Compound	Space group	Case	Functional	Density of states N(E) averaged over approximately E_F ± 0.4 eV [states/eV per atom]
La2RuIr3	P63/mmc	In substituting for Ir, 5.56% In	vdW-DF2	0.717